r2SCAN+rVV10 run on interlayer sliding transition AbC AbC → AbC BcA in parallel bilayer GeI2, stacking listed bottom to top, anions in uppercase (remark: not checked against measurements) finished: layer–layer binding energy Eb in the AbC AbC stacking = 12.51 meV Å⁻², sliding barrier out of AbC AbC stacking = 16.88 meV per unit cell, interlayer sliding barrier per area (AbC AbC start) = 1.094 meV Å⁻², sliding activation energy out of AbC BcA stacking = 13.13 meV per unit cell, peak sliding shear stress from the AbC AbC stacking configuration = 217 MPa
r²SCAN run on a-Ga-Zn-O (cation ratio Ga:Zn = 5:1), Zn atom (bonded to 3 O and 1 H; to 4 O without the defect; 1.73 Å from the defect) at an O vacancy holding two H (charge 0; as two H on metals; the missing O was bonded to 2 Ga and 1 Zn; nearest metals Ga at 1.7 Å, Ga at 1.9 Å, Zn at 2.0 Å, Ga at 3.0 Å and Ga at 3.2 Å) (remark: not checked against measurements; a learned potential made the glass; with the core hole its sign may differ) finished: ΔEB(Zn 1s, initial state) with respect to the pristine-film Zn average = -0.12 eV, initial-state zinc 1s core-electron binding energy minus that of the same atom without the defect = 0.28 eV
r²SCAN run on a-InGaZnO (In:Ga:Zn = 10:1:1), 12 O atoms (those within 4 Å of the defect) at interstitial H (charge -1; as H on metal; nearest metals In at 1.7 Å, Zn at 2.2 Å, Ga at 3.0 Å, In at 3.1 Å and In at 3.5 Å) (remark: not checked against measurements; a learned potential made the glass; usually not the lowest form at this charge; includes a lasting rearrangement of the glass; without the cell's charged background, about 0.2 eV higher per unit of positive charge) finished: mean O 1s binding energy shift in the initial-state approximation, relative to the same atoms without the defect = 0.00 eV
r2SCAN+rVV10//rev-vdW-DF2 run on reaction IrCp(CO)2* → Ir(CO)2* + (Cp)* on Ir(211) precovered with 7.7 O per nm², periodic surface cell of 1.82 square nanometres (remark: the same calculation in rev-vdW-DF2 missed its lab check on clean surfaces' barriers; the barrier may be too high, as the path starts above the reactants' lowest state; no saddle was found on the path) finished: highest energy on the proposed pathway, relative to the vapor-phase reactant = -2.55 eV
DD-r2SCAN run on diamond cubic silicon, O_i–S_Si pair, total magnetic moment 1 μB for q = +1 and 0 μB for q = 0, metastable configuration at q = 0 finished: mass-weighted atomic displacement between the relaxed +1 and 0 charge states = 2.47 amu^½ Å, ΔR_max between charge states +1 and 0 = 0.24 Å
all-electron r2SCAN ΔSCF on r2SCAN+rVV10 geometries run on gaseous bromine trifluoride (BrF3), Br atom (bonded to 3 F), isolated gas-phase molecule finished: Br 3d5/2 XPS chemical shift referenced to the Br atom bonded to H in the free HBr molecule = 4.57 eV
RPBE ΔSCF on r2SCAN+rVV10 geometries run on bare Rh(111), Br atom (bonded to Ti, and to 3 Rh of the surface) of intact adsorbed TiBr4, coverage 1.01 per nm² (remark: its lab check passed, but had no case like this; partly dissociated, with a bond stretched by over 18%) finished: EB(Br 3d5/2) (EF = 0, calibrated to one experimental line) = 69.04 eV
harmonic transition-state theory on optB88-vdW//rev-vdW-DF2 run on Al(Me-amd)Cl2(ads) → AlCl2(ads) + Me-amd(ads) on Al-terminated NiAl(100), Me-amd: N,N'-dimethylacetamidinate (remark: the same calculation in rev-vdW-DF2 missed its lab check on barriers; a lower minimum than the products' lies just after the saddle) finished: log10 of the reverse reaction rate per site in s⁻¹ at unit coverages and 300 °C = 9.3
PBEsol ΔSCF on r2SCAN+rVV10 geometries run on clean (-111) face of HfO2 in the monoclinic phase, N atom (in C2H6N; bonded to 2 C, and to Hf of the surface; N-C 1.45 to 1.46 Å, N-surface Hf 2.14 Å) of the adsorbed product of the step Hf(NMe2)3* → Hf(NMe2)2* + NMe2* (earlier: Hf(NMe2)4 dissociates at its bond to NMe2), surface coverage 0.76 nm⁻² (remark: its lab check passed, but had no case like this; the product may have lower forms) finished: N 1s binding energy (referenced to the vacuum level of the adsorbate-free surface, calibrated to one measured line) = 402.36 eV
r2SCAN+rVV10 run on isolated Co adatom on monolayer WSe2 under 3% biaxial tensile strain (remark: this method missed its lab check on metal adatoms; one such structure, met by chance) finished: adsorption energy referenced to the free atom, for the incorporated or reconstructed state = -2.365 eV
rev-vdW-DF2 run on step H2O* + I* → HI* + OH* on the η2-CuAl(001) surface terminated by Al/Cu (setting b < c < a) finished: r(O···H) of the scissile bond in the transition structure = 2.57 Å, dTS(H-I), forming bond = 1.66 Å, abs(ν_imag) at the TS, rigid slab = 315 cm-1, net adsorbate charge at the transition state from Bader analysis = -0.91 e, zero-point vibrational energy correction to the forward reaction barrier = -0.18 eV
r²SCAN run on W [Im-3m], Ga migration by the vacancy mechanism, path: the lowest for long-range travel, on W's site, paired with a vacancy of W (remark: the same calculation in PBEsol missed its lab check) finished: migration volume (positive if pressure raises the barrier) = 0.3 Å^3, dE_m/dε for in-plane biaxial strain, (110) plane (ε > 0 in tension, min. over orientations) = -76 meV/%, biaxial strain sensitivity of the activation energy for migration, (110) plane, tension positive, signed maximum over orientations = 43 meV/%, minimum strain derivative of the migration barrier over orientations, uniaxial stress along [100] (tensile strain positive) = -17 meV/%, highest change in migration barrier per unit tensile strain over all orientations, uniaxial stress along [100] = 4 meV/%